Simulation summary

compound & symmetry & theory & formation energy per atom [eV atom⁻¹] \\
\hline
rhombohedral Ta$_2$Nb$_3$V & R-3m & PET-OMAD-S (machine-learned potential) & 0.13 \\